DFT results

## In-Ga-Zn oxide (amorphous, 4:1:1 metal atomic ratio), In atom (bonded to 6 O; 3.40 Å from the defect) at an O vacancy with one H 4.2 Å away (charge -1; as H on metal; the missing O was bonded to 1 In and 2 Ga; the metals nearest to the vacant site are Zn at 1.7 Å, In at 1.8 Å, In at 2.3 Å, In at 2.4 Å and Ga at 3.5 Å)
HSE06 on r2SCAN geometries results
remark: such values missed their lab check, which had only other elements; a learned potential made the glass; metals trap two of the electrons, and in HSE06 such forms are almost never as stable as charge +1; the sign means little, as η is near 1
quadrupole coupling constant C_Q of ¹¹⁵In: 122 MHz

## In-Ga-Zn oxide (amorphous, 3:1:1 metal atomic ratio), In atom (bonded to 6 O; 2.88 Å from the defect) at interstitial H (charge -1; as H on metal; nearest metals In at 1.7 Å, Ga at 2.4 Å, Ga at 2.9 Å, In at 2.9 Å and In at 3.2 Å)
HSE06 on r2SCAN geometries results
remark: such values missed their lab check, which had only other elements; a learned potential made the glass; usually not the lowest form at this charge
quadrupole coupling constant C_Q of ¹¹⁵In: 288 MHz

## In-Ga-Zn oxide (amorphous, 2:3:1 metal atomic ratio), In atom (bonded to 6 O; 3.30 Å from the defect) at an O vacancy with one H 5.5 Å away (charge +1; as H on metal; the missing O was bonded to 1 In and 2 Ga; the metals nearest to the vacant site are Ga at 1.8 Å, Ga at 2.1 Å, In at 2.3 Å, Ga at 2.8 Å and Ga at 3.3 Å)
HSE06 on r2SCAN geometries results
remark: such values missed their lab check, which had only other elements; a learned potential made the glass
quadrupole coupling constant C_Q of ¹¹⁵In: -256 MHz

## amorphous indium gallium oxide with an atomic In:Ga ratio of 3:1, In atom (bonded to 5 O and 1 H; to 6 O without the defect; 2.30 Å from the defect) at an O vacancy holding one H (charge -1; as H on metal; the missing O was bonded to 2 In and 2 Ga; nearest metals Ga at 1.8 Å, In at 2.3 Å, In at 2.6 Å, Ga at 3.4 Å and Ga at 3.5 Å)
LAK on r2SCAN geometries results
remark: such values missed their lab check, which had only other elements; a learned potential made the glass; the structure isn't a minimum in HSE06; it may ionize in a larger cell; metals trap two of the electrons, and in HSE06 such forms are almost never as stable as charge +1; includes a lasting rearrangement of the glass
quadrupole coupling constant C_Q of ¹¹⁵In: -218 MHz

## amorphous In-Ga-Zn oxide (In:Ga:Zn = 10:1:1), In atom (bonded to 6 O; 2.36 Å from the defect) at an O vacancy (charge +2; the missing O was bonded to 3 In; nearest metals In at 1.8 Å, In at 2.4 Å, In at 2.5 Å, In at 3.2 Å and In at 3.3 Å)
HSE06 on r2SCAN geometries results
remark: such values missed their lab check, which had only other elements; a learned potential made the glass
quadrupole coupling constant C_Q of ¹¹⁵In: -268 MHz

## amorphous indium zinc oxide with an atomic In:Zn ratio of 5:1, In atom (bonded to 5 O at 2.04 to 2.18 Å), defect-free, melt-quenched sample 6
HSE06 on r2SCAN geometries results
remark: such values missed their lab check, which had only other elements; a learned potential made the glass
quadrupole coupling constant C_Q of ¹¹⁵In: -242 MHz

## amorphous indium gallium oxide with an atomic In:Ga ratio of 1:1, In atom (bonded to 6 O at 2.09 to 2.28 Å), defect-free, melt-quenched sample 5
HSE06 on r2SCAN geometries results
remark: such values missed their lab check, which had only other elements; a learned potential made the glass
quadrupole coupling constant C_Q of ¹¹⁵In: -127 MHz

## amorphous In-Ga-Zn oxide (In:Ga:Zn = 3:2:1), In atom (bonded to 5 O; 3.04 Å from the defect) at interstitial H (charge +1; as a hydroxyl; nearest metals In at 2.6 Å, In at 2.6 Å, Ga at 2.6 Å, Ga at 2.7 Å and In at 3.0 Å)
LAK on r2SCAN geometries results
remark: such values missed their lab check, which had only other elements; a learned potential made the glass
quadrupole coupling constant C_Q of ¹¹⁵In: 229 MHz

## amorphous indium gallium oxide with an atomic In:Ga ratio of 1:2, In atom (bonded to 5 O; 3.33 Å from the defect) at an O vacancy (charge +2; the missing O was bonded to 3 Ga; nearest metals Ga at 1.9 Å, Ga at 2.1 Å, Ga at 2.4 Å, Ga at 3.1 Å and In at 3.3 Å)
r2SCAN results
remark: such values missed their lab check, which had only other elements; a learned potential made the glass
quadrupole coupling constant C_Q of ¹¹⁵In: 253 MHz
asymmetry ηQ of the quadrupole coupling tensor: 0.86

## In-Ga-Zn oxide (amorphous, 2:1:3 metal atomic ratio), In atom (bonded to 6 O; 3.69 Å from the defect) at interstitial H (charge +1; as a hydroxyl; nearest metals Zn at 2.4 Å, In at 2.5 Å, Zn at 2.7 Å, In at 2.7 Å and Ga at 3.0 Å)
r2SCAN results
remark: such values missed their lab check, which had only other elements; a learned potential made the glass; includes a lasting rearrangement of the glass
quadrupole coupling constant C_Q of ¹¹⁵In: 214 MHz
asymmetry ηQ of the quadrupole coupling tensor: 0.33

## non-crystalline In2O3, In atom (bonded to 4 O; 3.39 Å from the defect) at an O vacancy holding two H (charge +2; as one H on metal and a hydroxyl; the missing O was bonded to 4 In; nearest metals In at 2.1 Å, In at 2.1 Å, In at 2.4 Å, In at 2.6 Å and In at 3.5 Å)
r2SCAN results
remark: such values missed their lab check, which had only other elements; a learned potential made the glass; the sign means little, as η is near 1
quadrupole coupling constant C_Q of ¹¹⁵In: 282 MHz
asymmetry ηQ of the quadrupole coupling tensor: 0.93

## amorphous indium zinc oxide with an atomic In:Zn ratio of 1:3, In atom (bonded to 6 O at 2.14 to 2.32 Å), defect-free, melt-quenched sample 7
r2SCAN results
remark: such values missed their lab check, which had only other elements; a learned potential made the glass
quadrupole coupling constant C_Q of ¹¹⁵In: 86 MHz
asymmetry ηQ of the quadrupole coupling tensor: 0.46

## In-Ga-Zn oxide (amorphous, 2:1:2 metal atomic ratio), In atom (bonded to 6 O; 3.04 Å from the defect) at interstitial H (charge +1; as a hydroxyl; nearest metals Zn at 2.4 Å, Zn at 2.5 Å, Zn at 2.5 Å, In at 2.6 Å and In at 3.0 Å)
r2SCAN results
remark: such values missed their lab check, which had only other elements; a learned potential made the glass; includes a lasting rearrangement of the glass
quadrupole coupling constant C_Q of ¹¹⁵In: 181 MHz
asymmetry ηQ of the quadrupole coupling tensor: 0.79

## amorphous indium zinc oxide with an atomic In:Zn ratio of 1:2, In atom (bonded to 6 O; 3.70 Å from the defect) at an O vacancy holding two H (charge +2; as one H on metal and a hydroxyl; the missing O was bonded to 1 In and 3 Zn; nearest metals Zn at 1.7 Å, In at 1.9 Å, Zn at 2.2 Å, Zn at 2.7 Å and In at 3.3 Å)
LAK on r2SCAN geometries results
remark: such values missed their lab check, which had only other elements; a learned potential made the glass; the sign means little, as η is near 1
quadrupole coupling constant C_Q of ¹¹⁵In: -101 MHz

## In-Ga-Zn oxide (amorphous, 5:1:3 metal atomic ratio), In atom (bonded to 6 O; 3.72 Å from the defect) at an O vacancy (charge +2; the missing O was bonded to 3 In and 1 Zn; nearest metals Zn at 2.1 Å, In at 2.5 Å, In at 2.6 Å, In at 2.8 Å and Zn at 3.1 Å)
r2SCAN results
remark: such values missed their lab check, which had only other elements; a learned potential made the glass; includes a lasting rearrangement of the glass
quadrupole coupling constant C_Q of ¹¹⁵In: -242 MHz
asymmetry ηQ of the quadrupole coupling tensor: 0.18

## amorphous In-Ga-Zn oxide (In:Ga:Zn = 2:1:1), In atom (bonded to 5 O; 2.60 Å from the defect) at interstitial H (charge -1; as H on metal; nearest metals Ga at 1.6 Å, In at 2.6 Å, Ga at 2.7 Å, Zn at 2.7 Å and Ga at 2.8 Å)
LAK on r2SCAN geometries results
remark: such values missed their lab check, which had only other elements; a learned potential made the glass; usually not the lowest form at this charge
quadrupole coupling constant C_Q of ¹¹⁵In: -267 MHz